First-principles data

MACE-MPA-0 (machine-learned potential) run on In2AlAs3 (I-4m2), -3% uniaxial strain along [110] finished: volume = 27 Å³/atom